DFT results

We ran HSE06 on r²SCAN geometries on a Zn atom (bonded to 3 O; 2.40 Å from the defect) at an O vacancy holding two H (charge +2; as one H on metal and a hydroxyl; the missing O was bonded to 2 In and 1 Ga; nearest metals Ga at 1.7 Å, In at 2.0 Å, In at 2.3 Å, In at 3.6 Å and Zn at 4.6 Å) in amorphous InGaZnO4 of low density (4.75 g/cm³) (remark: such values missed their lab check; a learned potential made the glass) and found that its quadrupole coupling C_Q of ⁶⁷Zn is 54.3 MHz.